First-principles data

Calculations on Ru_Co at the Σ9 (221)[1-10] STGB in fluorite-structured CoSi₂ (solute on the roomiest Co site, 1.27 nm² of boundary per solute atom) with DFT (r2SCAN) (remark: not checked against measurements) yield an impurity segregation energy with respect to a substitutional lattice site in bulk CoSi₂ (negative if bound) of -0.80 eV.